Calculated properties

With r²SCAN, we obtain for Sc₄KAs₃Te₂ [R-3m, rhombohedral] a volume of 24.7 Å³ per atom.